DFT results

| Compound | Space group | System | Theory | Remark | Result |
|---|---|---|---|---|---|
| MgAuZn2 | I4/mmm, No. 139 | - | PBEsol | - | elastic stiffness coefficient c13 80.08 GPa; elastic stiffness coefficient c33 118.3 GPa; elastic stiffness coefficient c44 50.39 GPa; polycrystalline Poisson's ratio ν (Hill average) 0.337; polycrystalline longitudinal sound velocity 3.895 km/s; shear sound speed (polycrystalline) 1.932 km/s |
| RuZn2Si (10-10) | P6_3/mmc, No. 194 | 6.9 Å film | r2SCAN | doubtful | mean density of states in a window of roughly ±0.2 eV centred on E_F 0.436 states/eV per atom |
| Ba3Au2Ge4 (001) | C2/m, No. 12 | 9.0 Å film | r2SCAN | - | mean distance to the closest neighbouring atom 2.841 Å; film thickness (nucleus to nucleus) 6.711 Å; minimum atomic pair distance r_min 2.520 Å |
| CoNiAu2Sn8 | I4/mmm, No. 139 | - | r2SCAN+rVV10 | - | mean atomic volume 22.1 Å³ per atom |
| Na2SrO2 | P-3m1, No. 164 | - | HSE06 | - | heat of formation -1.81 eV atom⁻¹ |
| MgCoB | P4/nmm, No. 129 | neutral Co vacancy, 24-atom cell | r2SCAN+rVV10 | - | mean density of states in a window of roughly ±0.4 eV centred on E_F 0.297 states/eV per atom |
| Nb2Pt3 | C2/m, No. 12 | substitutional Ag impurity at the Pt site (next to 8 Nb and 4 Pt), 1 in 21 | PBEsol | - | substitution energy 1.76 eV |
| SrAgO2 | C2/m | (110) surface, 20.0 Å film | TASK | - | calculated E_g 0.00 eV |
| Ir4Al3Sn3 | P2/m, No. 10 | - | r2SCAN | - | ρ 11.44 g/cc; mean distance to the closest neighbouring atom 2.615 Å; a-axis length 5.381 Å; unit-cell parameter b 4.326 Å; c lattice constant 7.523 Å; angle between the a and c axes of the conventional cell 90.95 deg |
| CoPd | P-6m2, No. 187 | - | r2SCAN | - | mean atomic volume 13.1 Å³ per atom |
| Fe5Al6 | Immm, No. 71 | - | PBEsol | - | polycrystalline longitudinal sound velocity 6.754 km/s; shear sound speed (polycrystalline) 3.600 km/s; Debye temperature Θ_D from the average sound velocity 515.6 K |
| ordered ZnS0.8Se0.2 (100) | I-4m2, No. 119 | 7.7 Å film | Stillinger-Weber (force field) | - | E_surf 1.13 J/m² |
| Nb3WMo2 (001) | Imma, No. 74 | 20.3 Å film | HSE06 | - | calculated E_g 0.00 eV |
| ScPtSn | P6_3mc, No. 186 | - | MGGAC | - | mean density of states in a window of roughly ±0.2 eV centred on E_F 0.662 states/eV per atom |
| Zr5Pb3Sb | P6_3/mcm, No. 193 | - | r2SCAN+SOC | - | mean density of states in a window of roughly ±0.4 eV centred on E_F 0.476 states/eV per atom |
| ordered Hg0.2Zn0.8Se0.4Te0.6 (11-20) | R3m, No. 160 | 8.5 Å film | PBEsol | - | calculated smallest direct gap 1.407 eV |
| Ba5Rh2Au | Fmmm, No. 69 | neutral Rh interstitial, 32-atom cell | HSE12 | - | mean density of states in a window of roughly ±0.4 eV centred on E_F 0.471 states/eV per atom |
| ordered YSc1.5In0.5N3 | P2/m, No. 10 | - | LDA | - | calculated maximum gap around the Fermi energy 0.442 eV; calculated E_gap (HOMO-LUMO) 0.442 eV |
| PdAg3 (100) | Pmmn, No. 59 | 4.7 Å film | HSE06 | doubtful: it includes the strain energy of another functional's geometry | E_surf 0.90 J/m² |
| Hg3STe2 (010) | Imm2, No. 44 | 13.4 Å film | HSEsol | - | calculated smallest direct gap 0.722 eV |
| KFeAgF6 | C2 | - | HSE06 | - | calculated E_g 2.98 eV |
| Pd9Au2Ag | P4/mmm | - | HSE06 | doubtful: it includes the strain energy of another functional's geometry | heat of formation -0.08 eV atom⁻¹ |
| W2Mo3S5Se5 | Cm | neutral Se vacancy (site 5 of 5), 30-atom cell, from the pure elements | HSE06+D3(BJ) | doubtful: it includes the strain energy of another functional's geometry | ΔE_f 3.50 eV |
| Ni4Si (110) | I4/m, No. 87 | 11.5 Å film | r2SCAN | - | work function φ 4.50 eV |
| TiCo2Al3 | P4/mmm | - | r2SCAN | - | a-axis length 2.810 Å; c lattice constant 9.741 Å |
| UPdAu4 | F-43m, No. 216 | - | PBEsol | - | mean atomic volume 18.4 Å³ per atom |
| CuAuO2 | I4_122, No. 98 | substitutional Ge impurity at the Au site, 1 in 8 | r2SCAN+SOC | doubtful: it includes the strain energy of another functional's geometry | substitution energy -3.43 eV |
| Hf2Ta2C3N | Pmmm, No. 47 | neutral Ta-on-Hf antisite defect (next to 4 C and 2 N), 32-atom cell, from the pure elements | MS1 | doubtful: it includes the strain energy of another functional's geometry | ΔE_f 1.50 eV |
| FrCdI3 | C2/m, No. 12 | - | HSE03 | - | calculated E_g 3.64 eV |
| Rb2MgCdF6 | Fm-3m | (110) surface, 11.9 Å film | BEEF-vdW | - | E_vac − E_CBM 4.27 eV |
| Sc2Pt3CuSi4 | P-4m2, No. 115 | - | r2SCAN | - | mean density of states in a window of roughly ±0.4 eV centred on E_F 0.425 states/eV per atom |
| ordered PtCoSi0.5Ge0.5 | P4mm, No. 99 | substitutional Al impurity at the Si site, 1 in 4 | rev-vdW-DF2 | doubtful: it includes the strain energy of another functional's geometry | substitution energy 0.50 eV |